Calculated properties

According to HISS, Si-on-C substitution near the SiO2/4H-SiC interface in polar-face model 3 (3.0 Å into the 4H-SiC from interface 2, the C face, (000-1), of 4H-SiC against SiO2, at a site bonded to 4 Si) (remark: one site in one model; the same calculation in HSE06 missed its lab check) has an effective correlation energy U_eff at charge state +1 of 0.67 eV and an effective correlation energy U_eff at charge state 0 of 2.93 eV.
At the r2SCAN+rVV10 level, the reaction Si-N + CH3OH → Si-OCH3 + H-N of one molecule with one Si-N bond in amorphous SiOCN with 11 at.% H (Si40O40N18C10H14 model) (at one 1.78 Å bond picked as typical, with the attacked Si bonded to 1 O, 2 N and 1 C, and the leaving N to 3 Si at angles of 109° and 126° to the bond, before the molecule comes) (remark: the glass is a bond-switching model) shows a Bader atomic charge Q of the attacked silicon centre of 3.05 e and a Bader charge of the leaving nitrogen of -2.29 e.
According to HSE06 hybrid DFT, a vacancy of Si in ZrSiO4 [I41/amd] (charge 0, spin 1, about C1 symmetry, nucleus: O with 1 Si at 1.63 Å and 2 Zr at 2.16 to 2.24 Å, 3.32 Å from the atom with the most spin) (remark: a lower, rearranged state exists; the state is in doubt) has an isotropic part of the ¹⁷O hyperfine tensor of -1.52 MHz, an A_dip(¹⁷O) (A∥ = A_iso + 2A_dip) of -1.34 MHz, an electric quadrupole interaction constant eQV_zz/h of O-17 of -2.58 MHz, an EFG asymmetry (V_xx − V_yy)/V_zz of 0.80, a ∫(ρ↑ − ρ↓) dV over the atom's Voronoi cell of 0.012 electrons and an integrated p spin density inside the atomic PAW sphere of 0.011 electrons.
At the DD-PBE0 on HSE06 geometries level, Be on Si's site next to Ge on Si's site in 4H-SiC [P63mc] (4H polytype, charge -1, spin 1/2, on the hexagonal site of Si and the hexagonal site of Si, about C1 symmetry, nucleus: Si with 4 C at 1.86 to 1.90 Å, 1.86 Å from the atom with the most spin) (remark: the isotropic part lacks core polarization) shows an A_iso(²⁹Si) of 25.1 MHz and a silicon-29 dipolar hyperfine coupling constant (A∥ − A_iso)/2 of -1.38 MHz.
According to HSE06 hybrid DFT, N on the O site adjacent to interstitial H in bixbyite yttrium sesquioxide (charge +1, spin 1/2, about C1 symmetry, nucleus: Y with 5 O at 2.19 to 2.29 Å, 1 H at 2.43 Å and 1 N at 2.44 Å, 2.44 Å from the atom with the most spin) (remark: this charge is never the stable one) has a ∫(ρ↑ − ρ↓) dV over the atom's Voronoi cell of 0.027 electrons, a PAW-sphere s spin population of the atom of 0.002 electrons, an integrated p spin density inside the atomic PAW sphere of 0.035 electrons, an integrated d spin density inside the atomic PAW sphere of 0.017 electrons and a f-electron spin density integrated over the atomic PAW sphere of 0.008 electrons.
At the rev-vdW-DF2 level, the band of the O-C stretch of CH3 bonded to O (mixed with the bend of OH bonded to Hf and Si; the lower in wavenumber of 2 such; one mode per cell) at the reacting site after the step O-Hf(OMe)3* + H2S → O-Hf(OMe)2(SH)* + MeOH (earlier: Hf(OMe)4 monomer binds at O-H and loses OMe as MeOH) on Q³ α-cristobalite SiO2(101) surface (4.9 SiOH nm⁻²) (1.6 nm² cell) (remark: the product may have lower forms) shows a mean bond length ⟨r⟩ of the stretching bonds of 1.425 Å.
At the r2SCAN meta-GGA level, interstitial H adjacent to interstitial O in monoclinic gallium sesquioxide (net spin 1 μB at charge 0 and 0 μB at charge -1, in a metastable form at charge -1) (remark: one charge is never the lowest (negative U); the carrier changes its orbital on the way; the host also self-traps holes; from an extrapolated curve; such barriers missed their lab check, and real ones can be far lower) shows a classical barrier for hole capture at charge state -1 (configuration-coordinate diagram) of 0.01 eV.
At the ωB97M-V//ωB97X-D3(BJ) level, gaseous InOF (name: fluorooxoindium) shows an O 2p AO contribution to the excess-electron MO (optimized anion) of 84 %, an In 5s AO contribution to the excess-electron MO (optimized anion) of 8 % and a r_rms of the extra electron's orbital in the relaxed anion of 1.5 Å.
At the DFT-LDA level, ZrO2:Ga (Pca2₁, 6.25% cation-site substitution, 1.56% of O sites vacant for charge balance) (clamped to the polar phase's (001) plane at -1% biaxial strain, in its own lowest orientation, one quasi-random Zr30Ga2O63 cell) (remark: not checked against measurements) shows a pseudocubic short-axis length of 4.957 Å, an intermediate edge length of the pseudocubic cell of 5.062 Å and a pseudocubic long-axis length of 5.145 Å.
At the r2SCAN+rVV10//rev-vdW-DF2 level, *CNH → *CN + *H over Pt(111) (remark: the same calculation in rev-vdW-DF2 missed its lab check) shows an activation barrier relative to the adsorbed reactant of 1.02 eV.
According to r2SCAN molecular dynamics, a knocked-on indium atom in ordered In0.5Ga0.5As (CuAu-ordered zinc blende structure, bonded to 4 As, 144-atom cell at 0 K, kicked along [-0.52 -0.3 1], 24° from pointing at a bonded neighbour, on a line that passes 1.1 Å from the As atom 2.4 Å ahead) has a maximum PKA displacement at a recoil energy of 17.2 eV of 3.38 Å.
At the optB88-vdW//rev-vdW-DF2 level, NH3 adsorbed on the (211) face of iridium with an existing adlayer of 1.6 acac/nm² (1.82 nm² cell, acac: acetylacetonate) (remark: the same calculation in rev-vdW-DF2 missed its lab check on clean surfaces; the layer rearranges into a lower form than its reference; the search may have missed a lower arrangement of the layer; the clean surface's cell may differ in width) shows an E_ads − E_ads(clean surface), positive if weaker of -0.02 eV.